Calculated properties

YAl₃N₄ (Cm, monoclinic), substitutional K on the Al site, an ordered alloy, on the 2a site with 4 N neighbours at a mean 1.95 Å
functional: HSE
remark: this charge state isn't settled
shortest K–N bond length, q = +4: 2.53 Å
K dopant offset from the lattice site at q = +4: 1.79 Å
shortest K–N bond length, q = +3: 2.46 Å
K dopant offset from the lattice site at q = +3: 1.77 Å
shortest K–N bond length, q = -2: 2.47 Å
K dopant offset from the lattice site at q = -2: 0.08 Å